Crystal; Case; Theory; Remark; ΔE_seg (bulk Cu substitutional reference, negative = exothermic segregation) [eV]
S at the Σ13 (510)[001] symmetric tilt grain boundary in fcc Cu; interstitial site of lowest energy, 1 impurity atom per 0.98 nm²; r2SCAN; this method missed its lab check; -0.83